compound	functional	interfacial energy [J/m2]
HfPt3 on β-Ga2O3(100)	r2SCAN	0.12
C49-TiSi2 deposited on InAlP2(001)	r2SCAN	0.31
YCu2 deposited on c-BN(001)	r2SCAN	3.07
Nb3Pt deposited on BP(001)	r2SCAN	1.39